Cr2 Hf1 Mn1 S6 (space group R3, #146) by hybrid DFT (HSE06) -> computed energy gap 1.4 eV
Cs3 Dy1 Tb2 Te6 (space group C2/m, #12) by hybrid DFT (HSE06) (remark: 4f levels left out) -> computed energy gap 1.9 eV
C₂₀H₁₈N₂O₈ (space group P1̄, #2) by r2SCAN+rVV10 -> computed energy gap 2.5 eV
Ag3 F8 V1 (space group C222, #21) by hybrid DFT (HSE06) -> computed energy gap 0.1 eV
Ag1 Co1 Te4 (space group C2/m, #12) by hybrid DFT (HSE06) -> computed energy gap 0.0 eV
Cs2 N2 Te1 (space group R3̄m, #166) by hybrid DFT (HSE06) -> computed energy gap 2.3 eV
Sr2AgZn4Si3 (space group P-4m2) by DFT (r2SCAN) -> computed energy gap 0.0 eV
cesium dodecachlorododecaborate (space group R3̄, #148) by hybrid DFT (HSE06) -> computed energy gap 4.4 eV
Bi1 Li4 O6 Sc1 (space group C2, #5) by hybrid DFT (HSE06) -> computed energy gap 3.6 eV
Cd1 Ce1 Na2 Se4 (space group P2/m, #10) by r2SCAN+rVV10 -> computed energy gap 0.8 eV
Na2H2S (space group I4/mmm) by hybrid DFT (HSE06) -> computed energy gap 4.8 eV
Fe2 O5 P1 (space group C2/c, #15) by hybrid DFT (HSE06) -> computed energy gap 0.8 eV